* non-crystalline HfO₂ with 6.7 surface OH groups per square nanometer, dimethylbis(methylcyclopentadienyl)hafnium adsorbed on a full inhibitor layer of (dimethylamino)trimethylsilane (bound by SiMe3(NMe2) + H* → SiC3H9* + C2H7N; 2.5 per nm²), less one molecule per cell,, slab cell with a surface area of 1.19 nm²: HSE06-D3(BJ)//r²SCAN+rVV10 (remark: not checked against measurements; one patch of a glass that a learned potential made) ΔE_ads for the molecularly adsorbed state (negative = stable) -1.29 eV
* non-crystalline SiO₂ with 4.1 surface OH groups per square nanometer, dimethylbis(methylcyclopentadienyl)hafnium adsorbed, slab cell with a surface area of 1.45 nm²: optB88-vdW//r²SCAN+rVV10 (remark: not checked against measurements; one patch of a glass that a learned potential made; the slab has a lower form) ΔE_ads for the molecularly adsorbed state (negative = stable) -1.30 eV
* TiN(100) (clean surface), (benzene)(1,3-cyclohexadiene)ruthenium adsorbed on a full inhibitor layer of butanethiol (bound by BuSH → C4H9S* + ½ H2; 5.6 per nm²), slab cell with a surface area of 1.78 nm²: rev-vdW-DF2//r²SCAN+rVV10 (remark: not checked against measurements; its electronic state is in doubt; the reference layer relaxed to a lower form) ΔE_ads for the molecularly adsorbed state (negative = stable) -0.41 eV
* Ru (0001), bare, tetrakis(dimethylamido)hafnium adsorbed on a full inhibitor layer of butanal (bound by butanal → C4H7O* + ½ H2; 3.8 per nm²), slab cell with a surface area of 1.57 nm²: r²SCAN+rVV10 (remark: not checked against measurements) ΔE_ads for the molecularly adsorbed state (negative = stable) -0.76 eV
* amorphous Si₃N₄ with surface densities of 4.3 NH₂ and 4.3 NH per nm², Mo(CO)6 adsorbed on a full inhibitor layer of benzenethiol (bound by PhSH + NH2* → C6H5S* + NH3; 3.4 per nm²), slab cell with a surface area of 1.16 nm²: rev-vdW-DF2//r²SCAN+rVV10 (remark: not checked against measurements; one patch of a glass that a learned potential made; the slab has a lower form) ΔE_ads for the molecularly adsorbed state (negative = stable) -0.37 eV
* bare Cu(111), tetrakis(dimethylamido)hafnium adsorbed on a full inhibitor layer of 1,3-dimethylimidazol-2-ylidene (bound by IMe → C5H7N2* + ½ H2; 3.4 per nm²), less one molecule per cell,, 1.48 nm² cell: r²SCAN+rVV10 (remark: not checked against measurements) ΔE_ads for the molecularly adsorbed state (negative = stable) -1.08 eV
* amorphous Al2O3 with 7.2 OH per nm², tetrakis(dimethylamido)hafnium adsorbed on a full inhibitor layer of butylphosphonic acid (bound by BuPO3H2 + OH* → PC4H10O3* + H2O; 5.4 per nm²), 1.11 nm² cell: rev-vdW-DF2//r²SCAN+rVV10 (remark: not checked against measurements; one patch of a glass that a learned potential made; the reference layer relaxed to a lower form; the slab has a lower form) ΔE_ads for the molecularly adsorbed state (negative = stable) -0.59 eV
* bare W(110), Mo(CO)6 adsorbed on a full inhibitor layer of aniline (bound by aniline → C6H6N* + ½ H2; 2.0 per nm²), 1.48 nm² cell: rev-vdW-DF2//r²SCAN+rVV10 (remark: not checked against measurements) ΔE_ads for the molecularly adsorbed state (negative = stable) -0.47 eV
* Cu₂O(100) with 5.6 bridging OH/nm² (model of native copper oxide), H2 adsorbed on a full inhibitor layer of bis(dimethylamino)dimethylsilane (bound by SiMe2(NMe2)2 + H* → SiC4H12N* + C2H7N; 1.4 per nm²), slab cell with a surface area of 1.43 nm²: HSE06-D3(BJ)//r²SCAN+rVV10 (remark: r2SCAN+rVV10 missed its lab check on layers' densities and losses) ΔE_ads for the molecularly adsorbed state (negative = stable) -0.04 eV
* Pt (111), bare, tricarbonyl(trimethylenemethane)ruthenium adsorbed on a full inhibitor layer of (dimethylamino)trimethylsilane (bound by SiMe3(NMe2) → SiC5H14N* + ½ H2; 1.8 per nm²), less one molecule per cell,, slab cell with a surface area of 1.67 nm²: rev-vdW-DF2//r²SCAN+rVV10 (remark: not checked against measurements) ΔE_ads for the molecularly adsorbed state (negative = stable) -3.42 eV